Computed values

At the LAK on r2SCAN geometries level, an O atom (bonded to 2 Ga and 1 Zn; 3.65 Å from the defect) at interstitial H (charge +1; as a hydroxyl; nearest metals Zn at 2.3 Å, Ga at 2.5 Å, Zn at 2.6 Å, Ga at 2.7 Å and Zn at 3.4 Å) in InGaZnO₄ in the amorphous phase (remark: such values missed their lab check; a learned potential made the glass) shows an oxygen-17 quadrupolar coupling C_Q of 4.53 MHz.